Formula, Case, Theory, Remark, log10 of the uptake rate ratio of Mo(110) to ZrO2 at 250 °C, log10 of the uptake rate ratio of Mo(110) to ZrO2 at 400 °C, log10 of the uptake rate ratio of Mo(110) to ZrO2 at 550 °C
Mo(110) (bare) versus the hydroxylated monoclinic ZrO2(-111) surface (4.5 bridging OH groups per nm²), "initial uptake of MoO2Cl2 after the inhibitor pyridine (100 Pa; a full layer wherever it stays), 10 Pa precursor partial pressure", transition-state theory on optB88-vdW//r2SCAN+rVV10 (no better than guessing on published processes), "r2SCAN+rVV10 missed its lab check on sticking probabilities; first steps on ideal surfaces, not a film's selectivity; this approach missed its lab check on selectivity; uptake on Mo(110) is rough; uptake on ZrO2 may be too high", -3.1, -3.5, -3.7